First-principles data

monoclinic HfO2, O interstitial (O(i)), N↑ − N↓ equivalent to 0 μB at q = 0 and 1 μB at q = -1; HISS (remark: a lower electronic state was found; one charge is never the lowest (negative U); one vibration describes it poorly; the host also self-traps holes; such barriers missed their lab check, and real ones can be far lower); classical thermal barrier for hole capture from the 1D configuration-coordinate model, starting charge state -1 0.00 eV